First-principles data

hexagonal Nb5Si3 (P63/mcm), V_Nb^0 defect (8-fold site), supercell of 32 atoms
functional: DFT-PBE
density of states within about 0.4 eV of the Fermi energy: 0.753 states/eV per atom

monoclinic ordered Mg3SbP0.5As0.5 (C2/m)
functional: DFT-PBEsol
avg. distance from P to its 6 NNs: 2.594 Å
avg. distance from Sb to its 6 NNs: 2.868 Å

B2 AlPt, (110) face, 8.7 Å thick film
functional: DFT-PBEsol
average nearest-neighbor distance ⟨dNN⟩: 2.576 Å
separation of the film's two opposite outermost atomic planes: 6.563 Å
smallest interatomic separation: 2.516 Å

orthorhombic ordered Sn0.5Ge0.5O2 (Cmmm), V_Sn^0 defect, supercell of 24 atoms
functional: r2SCAN+D3(BJ)-ATM
net μ_spin per cell: 4 Bohr magnetons
max. atomic spin moment ms: 0.733 Bohr magnetons